Within r2SCAN meta-GGA, Ba3Rh2WO9 (space group P63/mmc) is found to have an electron occupation of the 2p subshell per oxygen atom of 5.0 and a normalized first moment of the occupied O 2p projected density of states about the VBM of -3.93 eV.

NbCo₂Zn (space group Fm3̄m, cubic) was studied in r2SCAN meta-GGA, where its electron occupation of the 4d subshell per niobium atom equals 4.6, its Nb 4d-band center vs. EF (occupied states) equals -3.01 eV, its electron occupation of the 3d subshell per cobalt atom equals 7.8, its Co 3d-band center vs. EF (occupied states) equals -2.52 eV, its electron occupation of the 3d subshell per zinc atom equals 9.9 and its Zn 3d-band center vs. EF (occupied states) equals -7.38 eV.